Simulation summary

Crystal & Symmetry & System & Method & Result \\
\hline
LiYbAg$_2$Sb$_2$ & P-3m1 & -1.5% isotropic strain within the (0001) plane & PBEsol & V/N 21.0 Å³ per atom \\
CoPt & Pmma & under an applied pressure of 20 GPa & PET-OMat-S (machine-learned potential) & bulk modulus B$_0$ 431 GPa \\